Computed values

## Mo2 Rh1 V3 (101) (#123), 5.7 Å thick layer
GGA-PBEsol results
surface energy: 3.15 J/m²

## As1 Pt2 Sn1 Sr1 (010) (#11), 8.9 Å thick layer
HSE06 results
remark: doubtful: it includes the strain energy of another functional's geometry
surface energy: 0.73 J/m²

## Fe5 Ni1 Pt4 (110) (#47), 4.3 Å thick layer
GGA-PBEsol results
surface energy: 2.12 J/m²

## Al1 Pt1 Y1 (010) (#62), 8.7 Å thick layer
MACE-MPA-0 (machine-learned potential) results
surface energy: 1.31 J/m²

## Pb1 S1 Se1 Sn1 (010) (#11), 6.3 Å thick layer
HSE06 results
surface energy: 0.34 J/m²

## Mo2 Ru3 W1 (11-20) (#187), 4.1 Å thick layer
HSE06 results
remark: doubtful: it includes the strain energy of another functional's geometry
surface energy: 2.85 J/m²

## Ag3 Al5 (010) (#8), 7.3 Å thick layer
BEEF-vdW results
remark: doubtful: it includes the strain energy of another functional's geometry
surface energy: 0.96 J/m²

## Te4 Ti5 (110) (#87), 7.1 Å thick layer
r²SCAN results
surface energy: 0.39 J/m²